Calculated properties

According to r²SCAN+U+rVV10, MnSnVO₆ (Pbcn, orthorhombic) (remark: the magnetic order is undecided) has a magnetization M of 0.11 μB per atom.

According to DFT (r2SCAN), CuV₂S₄ (Cm, monoclinic) has a mass density of 3.96 g/cc, an energy above the convex hull of competing phases of 86 meV per atom, an atomization energy per atom of 4.51 eV/atom and a total density of states (TDOS) at E_F of 0.21 per eV per atom. When CuV2S4 (spinel, Fd-3m) is measured, the density is 4.12 g/cm³ (X-ray density).

According to r²SCAN+rVV10, NiAs-type ferrous oxide has a mass density of 6.48 g/cc, an energy above the convex hull of competing phases of 103 meV per atom and an atomization energy per atom of 5.25 eV/atom. In experiments on FeO (cubic, Fm-3m), the cohesive energy is 4.8079 eV per atom (0 K). In experiments on FeO (wüstite, Fm-3m), the density is 5.9 g/cm³.

According to DFT (PBEsol), Gd₄NiCr₂TiO₁₂ (P1̄, triclinic) has an incompressibility of 195 GPa.